Calculated properties

HSE06+SOC gives the gallium arsenide/aluminum phosphide heterojunction grown on GaAs(110) a conduction-band offset (second layer minus the first layer) of -0.179 eV, a valence-band offset (first layer minus the second layer) of 0.924 eV, a theoretical band gap of the first layer of 1.30 eV and a theoretical band gap of the second layer of 2.05 eV.
HSE06+SOC gives In0.1875Ga0.8125Sb/In0.125Al0.875Sb on InAs(001) a conduction-band offset (second layer minus the first layer) of 0.478 eV, a valence-band offset (first layer minus the second layer) of 0.399 eV, a theoretical band gap of the first layer of 0.439 eV and a theoretical band gap of the second layer of 1.32 eV.